DFT results

Task: estimate the r²SCAN result for a Mg$_5$Sc$_4$Ho(110) slab in P4/mmm.
Answer: specific surface energy 1.04 J m-2

Q: What does r2SCAN+rVV10 give for the (001) facet of ordered HgTe<sub>0.25</sub>Se<sub>0.25</sub>S<sub>0.5</sub> in I-42m?
A: The specific surface energy is 0.25 J m-2.

Task: estimate the r²SCAN result for a NbNdCa$_2$O$_6$(11$\bar{3}$) slab in Pc.
Answer: specific surface energy 1.20 J m-2

Task: estimate the r²SCAN result for a VNb$_2$C$_2$(20$\bar{1}$) slab in C2/m.
Answer: specific surface energy 2.07 J m-2